DFT (r2SCAN) gives the RhCo₂Ni(110) surface (space group P4mm) (film 3.6 angstroms in thickness) a surface energy per unit area of 2.32 J/m2.

WC gives the (110) surface of AgAt (space group F-43m) (14.1 Å film) (remark: doubtful: it includes the strain energy of another functional's geometry) a surface energy per unit area of 0.04 J/m2.

DFT (r2SCAN) predicts that the La₃Sb(311) surface (space group Pm3̄m) (film 8.9 angstroms in thickness) has a surface energy per unit area of 0.84 J/m2.

MACE-MPA-0 (machine-learned potential) predicts that the B27-titanium monoboride(110) surface (film 8.1 angstroms in thickness) has a surface energy per unit area of 3.21 J/m2.

DFT-PBEsol gives the Sr₂AgGe₂(001) surface (space group C2/m) (film 9.8 angstroms in thickness) a surface energy per unit area of 0.92 J/m2.

DFT (r2SCAN) predicts that the (100) surface of In5AsSb4 (space group I-4) (15.2 Å film) has a surface energy per unit area of 0.64 J/m2.

PET-MAD-S 1.6 (machine-learned potential) gives the silver(II) fluoride(010) surface (space group Pbcn) (film 5.3 angstroms in thickness) a surface energy per unit area of 0.82 J/m2.

DFT (r2SCAN) predicts that the titanium monosilicide(010) surface (space group Cmmm) (film 8.3 angstroms in thickness) has a surface energy per unit area of 1.20 J/m2.

r2SCAN+rVV10 gives the ferrous pyrophosphate(010) surface (space group C2/m) (film 8.0 angstroms in thickness) (remark: doubtful: the cells may differ in a second way, such as a distortion that only some of them made, so their differences needn't come from the stated change) a surface energy per unit area of 0.56 J/m2.

r2SCAN+D3(BJ)+SOC gives the TiAuAl(112̄0) surface (space group P6₃/mmc) (film 4.4 angstroms in thickness) (remark: doubtful: it includes the strain energy of another functional's geometry) a surface energy per unit area of 1.94 J/m2.

DFT (LDA) gives the (110) surface of Mg3BN3 (space group P4/mmm) (6.5 Å film) (remark: doubtful: it includes the strain energy of another functional's geometry) a surface energy per unit area of 0.94 J/m2.

DFT-PBEsol predicts that the IrRh₂Ni₂Al₅(112̄0) surface (space group R3m) (film 6.2 angstroms in thickness) has a surface energy per unit area of 1.91 J/m2.

DFT-PBEsol predicts that the KBiSeTe(112̄0) surface (space group R3m) (film 8.7 angstroms in thickness) has a surface energy per unit area of 0.33 J/m2.

HISS predicts that the AuIn₈(100) surface (space group I4/mmm) (film 4.9 angstroms in thickness) (remark: doubtful: it includes the strain energy of another functional's geometry) has a surface energy per unit area of 0.50 J/m2.

DFT-PBEsol predicts that the (10-10) surface of Sc2ZrO (space group P63/mmc) (8.2 Å film) has a surface energy per unit area of 1.74 J/m2.

WC predicts that the Cd₅STe₄(100) surface (space group Imm2) (film 6.7 angstroms in thickness) (remark: doubtful: it includes the strain energy of another functional's geometry) has a surface energy per unit area of 0.37 J/m2.

DFT (r2SCAN) gives the (010) surface of Ti5TaCo6 (space group Cmmm) (18.8 Å film) (remark: doubtful) a surface energy per unit area of 2.31 J/m2.

WC gives the CsGeBiBr₆(112̄0) surface (space group P312) (film 3.6 angstroms in thickness) (remark: doubtful: it includes the strain energy of another functional's geometry) a surface energy per unit area of 0.20 J/m2.

DFT (r2SCAN) predicts that the (100) surface of HgZn4Te5 (space group I-4m2) (4.4 Å film) has a surface energy per unit area of 0.22 J/m2.

DFT-PBEsol predicts that the HgGeSb₂(110) surface (space group I4̄2d) (film 11.2 angstroms in thickness) has a surface energy per unit area of 0.43 J/m2.

PBEsol+SOC gives the RuIr₂Co₂(101̄0) surface (space group P3̄m1) (film 4.6 angstroms in thickness) a surface energy per unit area of 3.17 J/m2.

HISS gives the B₄PAsSb₂(112̄0) surface (space group R3m) (film 5.2 angstroms in thickness) (remark: doubtful: it includes the strain energy of another functional's geometry) a surface energy per unit area of 1.52 J/m2.

DFT (r2SCAN) gives the calcium nitride(112̄0) surface (space group P3̄m1) (film 5.8 angstroms in thickness) a surface energy per unit area of 1.28 J/m2.

vdW-DF-cx predicts that the (010) surface of Hf3PTe3 (space group P21/m) (5.7 Å film) (remark: doubtful: it includes the strain energy of another functional's geometry) has a surface energy per unit area of 1.23 J/m2.